Crystal	Space group	Functional	Remark	Result
AuAg2Zn	P4/mmm, No. 123	PET-OMat-S (machine-learned potential)	-	C44 32.22 GPa; Poisson's ratio νH in the Hill approximation 0.391; longitudinal wave speed cL in a polycrystal 3.339 km/s; isotropic aggregate VS 1.415 km/s; θD from the mean sound velocity 185.1 K
As4Se3	R-3m, No. 166	DFT-LDA	doubtful: it relaxed to a cell whose proportions differ from the given one's by over 8%	C44 52.75 GPa; Poisson's ratio νH in the Hill approximation 0.244
BaNi2Pb2O7	I4/mmm, No. 139	HSE06 hybrid DFT	not the ground state	C44 53.59 GPa; largest local spin magnetic moment μ_spin 1.766 Bohr magnetons; Poisson's ratio νH in the Hill approximation 0.299; longitudinal wave speed cL in a polycrystal 5.231 km/s; isotropic aggregate VS 2.804 km/s; θD from the mean sound velocity 394.0 K
W3Mo3Al2C4	P-3m1	PET-OMat-S (machine-learned potential)	-	C44 119.5 GPa; Poisson's ratio νH in the Hill approximation 0.297; longitudinal wave speed cL in a polycrystal 5.825 km/s; isotropic aggregate VS 3.131 km/s; θD from the mean sound velocity 448.8 K
Ba2ZnAgN	P4/mmm, No. 123	SevenNet-0 (machine-learned potential)	-	C44 18.58 GPa; Poisson's ratio νH in the Hill approximation 0.308; longitudinal wave speed cL in a polycrystal 3.342 km/s; isotropic aggregate VS 1.759 km/s; θD from the mean sound velocity 195.7 K
WRu5Si4	P4/mmm, No. 123	PET-MAD-S 1.6 (machine-learned potential)	-	C44 113.9 GPa; Poisson's ratio νH in the Hill approximation 0.279; longitudinal wave speed cL in a polycrystal 6.236 km/s; isotropic aggregate VS 3.454 km/s; θD from the mean sound velocity 489.7 K
CaLuRh2	P4/mmm	DFT (PBEsol)	-	C44 42.93 GPa; Drude plasma energy ħω_p averaged over directions 5.655 eV; ħω_p,ab 5.767 eV; intraband plasma frequency ωp (E ∥ c) 5.422 eV; directionally averaged resistivity–mean free path product 13.14 10⁻¹⁶ Ω m²; basal-plane resistivity scaling figure of merit (ρ0λ) 12.67 10⁻¹⁶ Ω m²
Ba2ZnAl7	P-4m2, No. 115	HSE06 hybrid DFT	-	C44 27.31 GPa; Poisson's ratio νH in the Hill approximation 0.245; longitudinal wave speed cL in a polycrystal 5.092 km/s; isotropic aggregate VS 2.961 km/s; θD from the mean sound velocity 342.4 K